Calculated properties

PBE0-D3(BJ)/SMD//B3LYP-D4 run on conversion of SiF(OH)₂(CH₃) and S(O)₂(OH)(OOH) to SiF(OH)₂(OCH₃) and H₂SO₄ in an aqueous medium, undissociated molecules at 1 mol/L in pure water, no explicit solvent (remark: checked against only a few measurements) finished: change in Gibbs energy on reaction at 25 °C = -336.7 kJ mol⁻¹
LC-ωPBE-D3(BJ)/SMD//B3LYP-D4 run on HCl + In(OH)₂(OInCl₂(H₂O))(H₂O) → InCl₃(H₂O) + In(OH)₃(H₂O) in aqueous solution, undissociated molecules at 1 mol/L in pure water, no explicit solvent (remark: checked against only a few measurements) finished: change in Gibbs energy on reaction at 25 °C = -33.4 kJ mol⁻¹
LC-ωPBE-D3(BJ)/SMD//B3LYP-D4 run on conversion of NH₂OH and GeH(GeH₃)₃ to Ge(GeH₃)₃(ONH₂) and H₂ in an aqueous medium, undissociated molecules at 1 mol/L in pure water, no explicit solvent (remark: checked against only a few measurements) finished: change in Gibbs energy on reaction at 25 °C = 19.5 kJ mol⁻¹
LC-ωPBE-D3(BJ)/SMD//B3LYP-D4 run on aqueous reaction H2O + [SiF3(OAl(OH)3)]⁻ → SiF3(OH) + [Al(OH)4]⁻, undissociated molecules at 1 mol/L in pure water, no explicit solvent (remark: checked against only a few measurements) finished: change in Gibbs energy on reaction at 25 °C = 42.9 kJ mol⁻¹
ωB97M-V/SMD//B3LYP-D4 run on conversion of H₂O₂ and Ge(GeH₃)₃(OGeH₃) to H₂O and Ge(GeH₃)₂(OGeH₃)₂ in an aqueous medium, undissociated molecules at 1 mol/L in pure water, no explicit solvent (remark: checked against only a few measurements) finished: change in Gibbs energy on reaction at 25 °C = -365.9 kJ mol⁻¹, change in electronic energy on reaction = -379.5 kJ mol⁻¹
ωB97M-V/SMD//B3LYP-D4 run on conversion of HBr and AlCl₂(SbH₂)(H₂O) to AlBrCl₂(H₂O) and SbH₃ in an aqueous medium, undissociated molecules at 1 mol/L in pure water, no explicit solvent (remark: checked against only a few measurements) finished: change in Gibbs energy on reaction at 25 °C = -109.4 kJ mol⁻¹, change in electronic energy on reaction = -105.6 kJ mol⁻¹
PBE0-D3(BJ)/SMD//B3LYP-D4 run on conversion of HF and Ge(OH)(SiH₃)₃ to H₂O and GeF(SiH₃)₃ in an aqueous medium, undissociated molecules at 1 mol/L in pure water, no explicit solvent (remark: checked against only a few measurements; the continuum hydrates HF too weakly) finished: change in Gibbs energy on reaction at 25 °C = -28.8 kJ mol⁻¹
DLPNO-CCSD(T)/CBS//B3LYP-D4 plus ωB97M-V/SMD solvation run on the aqueous reaction H2O2 + Ga(OH)2(OGaCl2(H2O))(H2O) → GaCl2(OOH)(H2O) + Ga(OH)3(H2O), undissociated molecules at 1 mol/L in pure water, no explicit solvent (remark: checked against only a few measurements) finished: change in Gibbs energy on reaction at 25 °C = 48.3 kJ mol⁻¹
r²SCAN-D4/SMD//B3LYP-D4 run on the aqueous reaction HCl + In(NH2)2(NH3)(NHIn(NH2)2(NH3)) → InCl(NH2)2(NH3) + In(NH2)3(NH3), undissociated molecules at 1 mol/L in pure water, no explicit solvent (remark: checked against only a few measurements) finished: change in Gibbs energy on reaction at 25 °C = -123.9 kJ mol⁻¹
ωB97M-V/C-PCM//B3LYP-D4 run on conversion of NH₂OH and SiH(SiH₃)₂(OSiH₃) to Si(ONH₂)(SiH₃)₂(OSiH₃) and H₂ in an aqueous medium, undissociated molecules at 1 mol/L in pure water, no explicit solvent (remark: checked against only a few measurements) finished: change in Gibbs energy on reaction at 25 °C = -70.9 kJ mol⁻¹
LC-ωPBE-D3(BJ)/SMD//B3LYP-D4 run on H₂O + ZrF₃(OSi(OH)₃) → Si(OH)₄ + ZrF₃(OH) (in water), undissociated molecules at 1 mol/L in pure water, no explicit solvent (remark: checked against only a few measurements) finished: change in Gibbs energy on reaction at 25 °C = 4.9 kJ mol⁻¹
LC-ωPBE-D3(BJ)/SMD//B3LYP-D4 run on conversion of SiH₂F(SiH₃) and NH₂OH to SiH₂F(ONH₂) and SiH₄ in an aqueous medium, undissociated molecules at 1 mol/L in pure water, no explicit solvent (remark: checked against only a few measurements) finished: change in Gibbs energy on reaction at 25 °C = -91.5 kJ mol⁻¹
DLPNO-CCSD(T)/CBS//B3LYP-D4 plus ωB97M-V/SMD solvation run on conversion of Si(NH₂)₂(NHSiH₃)₂ and H₂O₂ to NH₃ and Si(NH₂)(OOH)(NHSiH₃)₂ in an aqueous medium, undissociated molecules at 1 mol/L in pure water, no explicit solvent (remark: checked against only a few measurements) finished: change in Gibbs energy on reaction at 25 °C = -33.7 kJ mol⁻¹
ωB97M-V/SMD//B3LYP-D4 run on aqueous-phase reaction between H₃PO₄ and Si(OH)(GeH₃)₃ giving Si(GeH₃)₃(OP(O)(OH)₂) and H₂O, undissociated molecules at 1 mol/L in pure water, no explicit solvent (remark: checked against only a few measurements) finished: change in Gibbs energy on reaction at 25 °C = 1.7 kJ mol⁻¹, change in electronic energy on reaction = -21.6 kJ mol⁻¹
ωB97M-V/SMD//B3LYP-D4 run on conversion of HCl and HfF₃(NH₂) to NH₃ and HfF₃Cl in an aqueous medium, undissociated molecules at 1 mol/L in pure water, no explicit solvent (remark: checked against only a few measurements) finished: change in Gibbs energy on reaction at 25 °C = -85.4 kJ mol⁻¹, change in electronic energy on reaction = -95.5 kJ mol⁻¹